compound	symmetry	system	theory	surface formation energy [J m⁻²]
SrLaMnNbO6	Pc	(10-1) surface	r²SCAN	1.18
Y3Ni2Zn9	Immm	(011) surface, no spin	r²SCAN	1.29